{"compound": "CoNiSi4", "system": "slab model of the (100) surface, ~8 Å thick ({110} of the parent cubic lattice), outermost Co replaced by Ir", "method": "DFT-LDA", "electronic density of states near the Fermi level (within about 0.2 eV) [states/eV per atom]": 0.329}
{"compound": "B3 AlAs", "system": "(110) face, film thickness 8.1 Å", "measured": "bulk AlAs (F-43m): band gap 2.17 eV (298 K)", "method": "HSE", "theoretical band-gap energy [eV]": 1.87}
{"compound": "PdSeS", "space_group": "Pca21, #29", "system": "(100) face, film thickness 11.4 Å", "method": "PET-MAD-S 1.6 (machine-learned potential)", "surface formation energy [J/m2]": 0.75}
{"compound": "Al4P3As", "space_group": "P-4m2", "system": "C substituting for P (site 2 of 2), under +1.5% of biaxial strain in the (001) plane, 1 in 12", "method": "GGA-PBE", "substitution energy E_sub [eV]": 2.84}
{"compound": "WTiSe2Te2", "space_group": "P-6m2, #187", "system": "P_Se, 12.5% P-doped", "method": "rev-vdW-DF2", "cell length a [Å]": 3.430, "cell parameter along the c axis [Å]": 13.55, "mean distance between the dopant and its 3 nearest neighbours [Å]": 2.453, "relative change in mean atomic volume [%]": -1.737}
{"compound": "Ge3C", "space_group": "P3m1, #156", "method": "GGA-PBE", "cell length a [Å]": 3.642, "cell parameter along the c axis [Å]": 6.184, "theoretical density [g/cm3]": 5.376, "average nearest-neighbour interatomic distance [Å]": 2.151, "minimum nearest-neighbour distance [Å]": 2.027}
{"compound": "MgLiNiIn", "space_group": "I-4m2", "method": "SevenNet-l3i5 (machine-learned potential)", "atomic volume [Å3/atom]": 15.9}
{"compound": "cubic GaAs", "system": "(110) face, film thickness 8.0 Å", "measured": "surface energy 0.86 J/m² (zinc-blende, (110) face)", "method": "SevenNet-l3i5+D3(BJ) (machine-learned potential)", "surface formation energy [J/m2]": 0.80}
{"compound": "GeSi5", "space_group": "Imm2, #44", "system": "neutral Si_Ge, 30-atom supercell, Si-rich conditions", "method": "GGA-PBEsol", "formation enthalpy [eV]": 0.01}
{"compound": "WMoGe2Si2", "space_group": "Amm2, #38", "system": "neutral V_Si (next to 3 Ge, 3 Mo, 2 Si and 2 W), supercell size: 36 atoms, reference: pure elements", "method": "GGA-PBE", "formation enthalpy [eV]": 2.20}
{"compound": "ZnCdNi4O8", "space_group": "I-4m2, #119", "method": "CHGNet 0.3.0 (machine-learned potential)", "remark": "doubtful: the cell and its end members may not have kept one structure", "E_mix (ref. CdNi2O4 and ZnNi2O4, both I41/amd) [meV per atom]": 3.935}
{"compound": "body-centered cubic Li", "method": "BLYP", "electronic density of states near the Fermi level (within about 0.2 eV) [states/eV per atom]": 0.485, "average vF [10⁵ m/s]": 8.279}
{"compound": "Hf3ZrN4", "space_group": "P4/mmm, #123", "method": "LAK", "electronic density of states near the Fermi level (within about 0.4 eV) [states/eV per atom]": 0.305}
{"compound": "Al6N5P", "space_group": "P3m1, #156", "method": "GGA-PBEsol", "electronic density of states near the Fermi level (within about 0.4 eV) [states/eV per atom]": 0.080}
{"compound": "Ge2Si", "space_group": "P3m1, #156", "system": "Ga_Si (site 3 of 4), substitution level 1/12", "method": "r²SCAN", "theoretical widest band gap in the vicinity of the Fermi level [eV]": 0.365, "theoretical E_LUMO − E_HOMO [eV]": 0.000}
{"compound": "AgCrP2Se6", "space_group": "C2", "system": "sheet, 1 layer", "method": "rev-vdW-DF2", "electron band mass [m_e]": 0.51}
{"compound": "hexagonal Na3Sb", "system": "neutral Cu_i, 24 atoms per supercell", "method": "GGA-PBEsol", "remark": "doubtful: the moment doesn't fit the electron count, so bands are partly filled on this k-mesh", "total spin moment ms of the cell [Bohr magnetons]": 0.702, "highest spin magnetic moment among all atomic sites [Bohr magnetons]": 0.011}
{"compound": "SnGe", "space_group": "R-3m, #166", "system": "(0001) face, 14.1 Å slab, dangling bonds saturated with H", "method": "GGA-PBE", "remark": "doubtful: it includes the strain energy of another functional's geometry", "E_surf with the bulk solid and H2 molecules as reference states [J/m2]": 0.352}
{"compound": "In3Ga2P3As2", "space_group": "Cm, #8", "system": "neutral As_In (next to 1 As and 3 P), supercell size: 30 atoms, reference: pure elements", "method": "GGA-PBE", "formation enthalpy [eV]": 1.68}
{"compound": "Ge2Sb2Se5", "space_group": "Cm", "system": "(010) surface, 8.4 Å film", "method": "PET-MAD-S 1.6 (machine-learned potential)", "surface formation energy [J/m2]": 0.24}
{"compound": "TaW2", "space_group": "Fmmm, #69", "method": "PW91", "remark": "doubtful: it includes the strain energy of another functional's geometry", "formation energy per atom [eV per atom]": -0.07}
{"compound": "Al2CO", "space_group": "R3m, #160", "system": "(11-20) face, film thickness 9.7 Å", "method": "GGA-PBE", "valence band maximum below the vacuum level [eV]": 4.86}
{"compound": "layered hexagonal AlN", "system": "(11-20) face, film thickness 6.6 Å", "measured": "AlN (phase not stated): electron affinity 1.9 eV (clean surface, approximate)", "method": "GGA-PBE", "CBM depth below vacuum [eV]": 2.91}
{"compound": "Al8P3As5", "space_group": "Cm, #8", "system": "Se_As (site 3 of 5), substitution level 1/10", "method": "PBEsol0", "remark": "doubtful", "total spin moment ms of the cell [Bohr magnetons]": 0.000, "highest spin magnetic moment among all atomic sites [Bohr magnetons]": 0.000}